OH-terminated amorphous SiO2 (4.1 OH nm⁻²), band of the rock of CH2 bonded to C and Si (mixed with the rock of CH2 bonded to two C; one mode per cell) at the reacting site after the step O-H* + O-Si(nPr)Cl2* → (O)2Si(nPr)Cl* + HCl (earlier: Si(nPr)Cl3 binds at O-H and loses Cl as HCl), simulation cell of 1.5 nm² by rev-vdW-DF2 (remark: not checked against measurements; one small patch, and a learned potential made the glass; the product may have lower forms; less sure, as it couples to atoms that were held) => IIR per cell (E ⊥ surface) 5.1 km/mol
slab of Si(001) with an otherwise unterminated 2×1 surface, band of the bend of SiH bonded to two Si and Sn (the higher in wavenumber of 2 such; one mode per cell) at the reacting site before the step H* + H* → H2(g) (at the two atoms of one dimer (Si-H and Sn-H)), simulation cell of 2.4 nm² by PBEsol (remark: not checked against measurements) => IIR per cell (E ⊥ surface) 0.0 km/mol
clean Ru(0001) surface, band of the symmetric C-H stretch of CH3 bonded to Al (one mode per cell) at the reacting site after the step AlMe2(OiPr) → AlMe(OiPr)* + Me*, simulation cell of 1.0 nm² by rev-vdW-DF2 (remark: not checked against measurements; the product may have lower forms) => IIR per cell (E ⊥ surface) 6.5 km/mol
clean Mo(110) surface, band of the Si-C stretch of CH3 bonded to Si (one mode per cell) at the reacting site before the step Cl* + SiMe3* → SiMe3Cl (earlier: SiMe3Cl dissociates at its bond to Cl), simulation cell of 1.1 nm² by rev-vdW-DF2 (remark: not checked against measurements) => IIR per cell (E ⊥ surface) 1.8 km/mol
clean Cu(110) surface, band of the antisymmetric Cu-N stretch of N bonded to two C and two Cu (mixed with the skeletal bend at N bonded to two C and two Cu; one mode per cell) at the reacting site after the step SiMe3(NMe2) → SiMe3* + NMe2*, simulation cell of 1.1 nm² by rev-vdW-DF2 (remark: not checked against measurements; the product may have lower forms) => IIR per cell (E ⊥ surface) 0.0 km/mol
β-Si3N4(10-10) functionalized with NH2 at 4.5/nm² and NH at 4.5/nm², band of the antisymmetric N-H stretch of hydrogen-bonded NH2 bonded to Si (6 modes per cell) at the reacting site before the step N-H* + HfCl4 → N-HfCl3* + HCl, simulation cell of 1.3 nm² by PBEsol (remark: not checked against measurements) => IIR per cell (E ⊥ surface) 3.2 km/mol
hydroxylated m-HfO2(-111) with 2.3 terminal and 2.3 bridging OH groups per nm², band of the symmetric S-O stretch of O bonded to Hf and S (mixed with the skeletal bend at S bonded to C and three O; one mode per cell) at the reacting site after the step OH* + MeSO3H → O3SMe* + H2O, simulation cell of 1.3 nm² by PBEsol (remark: not checked against measurements; the product may have lower forms; rough, from few k-points) => IIR per cell (in-plane, x + y) 49 km/mol
(SH + H)/Ge(100)-(2×1) with one pair on every dimer and all pairs oriented alike along the row, band of the Ge-S stretch of S bonded to Ge and Mo (one mode per cell) at the reacting site after the step S-H* + MoO2Cl2 → S-MoO2Cl* + HCl, simulation cell of 1.3 nm² by rev-vdW-DF2 (remark: not checked against measurements; the product may have lower forms) => IIR per cell (E ⊥ surface) 2.7 km/mol